{"compound": "Fe4CoPt5", "space_group": "#123", "method": "EAM (force field)", "bulk modulus [GPa]": 217}